Computed values

formula	system	method	remark	result
hydroxylated α-Al2O3(0001), with 15.3 bridging OH per nm²	reaction O-SiH2(NEt2)* + H2O → O-SiH2(OH)* + HNEt2 (co-reactant's ligand exchange; following O-H* + SiH2(NEt2)2 → O-SiH2(NEt2)* + HNEt2; the grafted Si is bonded to one O of the surface), 1.37 nm² cell	rev-vdW-DF2//r2SCAN+rVV10	r2SCAN+rVV10 missed its lab check on barriers; a higher saddle may lie on the way	activation barrier (from the adsorbed state) 1.75 eV; transition-state energy (relative to the separated reactants) 1.11 eV; reverse barrier (from the adsorbed products) 1.96 eV
NH2/NH-terminated β-Si3N4(0001) (6.0 and 6.0 nm⁻², respectively)	reaction Ga-N-H* + TiCl4 → Ga-N-TiCl3* + HCl (next cycle's ligand exchange; following N-H* + GaMe3 → N-GaMe2* + CH4 and then N-GaMe2* + NH3 → N-GaMe(NH2)* + CH4 and then N-GaMe(NH2)* + NH3 → N-Ga(NH2)2* + CH4; the grafted Ga is bonded to one N and one NH2 of the surface), 1.50 nm² cell	RPBE//r2SCAN+rVV10	not checked against measurements	adsorption energy before reaction (negative if bound) -0.88 eV; reaction energy (from the separated reactants to the separated products) 0.21 eV; reaction energy (from the separated reactants to the separated products, at the best site found) -0.04 eV; reaction energy (from the separated reactants to the adsorbed products, before desorption) -0.18 eV; desorption energy of the gaseous product 0.39 eV
amorphous Ga-Zn oxide (Ga:Zn = 1:2)	Zn atom (bonded to 4 O; 3.96 Å from the defect) at an O vacancy (charge +2; the missing O was bonded to 1 Ga and 3 Zn; nearest metals Zn at 2.5 Å, Zn at 2.7 Å, Zn at 2.8 Å, Zn at 2.9 Å and Ga at 3.0 Å)	r²SCAN	not checked against measurements; a learned potential made the glass; includes a lasting rearrangement of the glass; without the cell's charged background, about 0.2 eV higher per unit of positive charge; with the core hole its sign may differ	initial-state Zn 1s binding-energy shift (relative to its element's mean in the defect-free film) -0.26 eV; initial-state Zn 1s binding-energy shift (relative to the same atom without the defect) -0.14 eV
clean monoclinic ZrO2(001)	ordered monolayer of the carboxylic acid C7H6O2 (R-COOH → RCOO* + H*, R = phenyl, H* on a surface anion), 3.73 molecules per nm², 1 per cell	BEEF-vdW on rev-vdW-DF2 geometries	not checked against measurements; the surface may rebuild to a lower form; includes a rearrangement of the surface	reaction energy per molecule (from the uncoated surface and the gas, negative if favourable) -1.85 eV